DFT results

Y$_3$GaS$_6$ in Cmc2$_1$
functional: DFT (r2SCAN)
remark: doubtful
electron effective mass m*: 0.67 m0

Pb4SnSe2Te3 in C2/m
functional: DFT-PBEsol
remark: doubtful: it relaxed to a cell whose proportions differ from the given one's by over 8%
electron effective mass m*: 0.12 m0

InGa$_5$TeSe$_5$ in Cm
functional: r2SCAN+D3(BJ)
electron effective mass m*: 0.14 m0

TlO$_3$Cl in R3m
functional: BEEF-vdW
remark: doubtful: it relaxed to a cell whose proportions differ from the given one's by over 8%
electron effective mass m*: 1.01 m0

Ga$_5$AlP$_4$As$_2$ in Cm
functional: DFT (r2SCAN)
remark: doubtful
electron effective mass m*: 0.34 m0

Cu$_2$HfSe$_3$ in P2$_1$/m, 2D form, 1 monolayer
functional: HSE06+D3(BJ)
electron effective mass m*: 0.32 m0

ordered Sn$_{0.5}$Ge$_{0.5}$Se$_{0.625}$Te$_{0.375}$ in Pm
functional: rev-vdW-DF2
remark: doubtful
electron effective mass m*: 0.20 m0

ordered BiSbS$_{1.5}$Te$_{1.5}$ in Pm, 2D form, 1 monolayer
functional: r2SCAN+D3(BJ)+SOC
electron effective mass m*: 0.22 m0